DFT results

ωB97M-V//ωB97X-D3(BJ) gives the gas-phase dissociation SiCl2(NCMe)⁻ (in loosely held pieces) → SiCl(NCMe)⁻ + Cl (NCMe: acetonitrile) (remark: not checked against measurements) a dissociation energy D_0 of 3.87 eV.
ωB97M-V//ωB97X-D3(BJ) predicts that the gas-phase dissociation AlCl2(NMe2)⁻ → AlCl2⁻ + NMe2 (remark: not checked against measurements) has a dissociation energy D_0 of 2.21 eV.
ωB97M-V//ωB97X-D3(BJ) gives the SiH₂⁺ + I dissociation pathway of isolated SiH₂I⁺ (remark: not checked against measurements) a dissociation energy D_0 of 3.57 eV.
ωB97M-V//ωB97X-D3(BJ) gives the gas-phase dissociation PH2(NCO)⁺ → PH2⁺ + NCO (remark: not checked against measurements) a dissociation energy D_0 of 3.96 eV.
ωB97M-V//ωB97X-D3(BJ) gives NH₂ neutral loss (Ni(NH₂)₂⁻ → Ni(NH₂)⁻, gas phase) (remark: not checked against measurements; a structure keeps a stray imaginary mode; a ground state's spin is unsure) a dissociation energy D_0 of 3.83 eV.
ωB97M-V//ωB97X-D3(BJ) predicts that I⁺ elimination from RuI₄⁺ in vacuum to yield RuI₃ (remark: not checked against measurements; includes a large, rough spin-orbit shift) has a dissociation energy D_0 of 3.22 eV.
ωB97M-V//ωB97X-D3(BJ) gives the gas-phase dissociation Ta(NtBu)(NEtMe)3⁺ → Ta(NEtMe)3⁺ + NtBu (remark: not checked against measurements) a dissociation energy D_0 of 4.06 eV.
ωB97M-V//ωB97X-D3(BJ) predicts that [W(OH)]⁻ → OH + W⁻ (gas phase) (remark: not checked against measurements; includes a large, rough spin-orbit shift) has a dissociation energy D_0 of 4.42 eV.
ωB97M-V//ωB97X-D3(BJ) predicts that the gas-phase dissociation GeH2(NH2)⁻ → GeH2 + NH2⁻ (remark: not checked against measurements) has a dissociation energy D_0 of 3.21 eV.
ωB97M-V//ωB97X-D3(BJ) gives the gas-phase dissociation GeMe3(SiCl3)⁺ → GeMe2(SiCl3)⁺ + CH3 (remark: not checked against measurements) a dissociation energy D_0 of 1.38 eV.
ωB97M-V//ωB97X-D3(BJ) gives the gas-phase dissociation InH2(iPr)⁻ → InH(iPr)⁻ + H (remark: not checked against measurements) a dissociation energy D_0 of 2.16 eV.
ωB97M-V//ωB97X-D3(BJ) gives GaCl(OH)⁻(g) → GaCl(g) + OH⁻(g) (remark: not checked against measurements) a dissociation energy D_0 of 2.99 eV.
ωB97M-V//ωB97X-D3(BJ) gives loss of Cl⁻ from gaseous MoCl₂Br₃⁻ to give MoClBr₃ (remark: not checked against measurements) a dissociation energy D_0 of 2.54 eV.
ωB97M-V//ωB97X-D3(BJ) gives the gas-phase dissociation PdCp(OH)⁺ → PdCp + OH⁺ (remark: not checked against measurements; a structure keeps a stray imaginary mode) a dissociation energy D_0 of 8.04 eV.
ωB97M-V//ωB97X-D3(BJ) gives Rh(NO)⁺(g) → Rh(g) + NO⁺(g) (remark: not checked against measurements; unsure, as CCSD(T) disagrees; a ground state's spin is unsure; an atom's spin-orbit lowering may be too small) a dissociation energy D_0 of 3.79 eV.
ωB97M-V//ωB97X-D3(BJ) gives the gas-phase dissociation GeEtCl2⁻ → GeCl2⁻ + C2H5 (remark: not checked against measurements) a dissociation energy D_0 of 2.57 eV.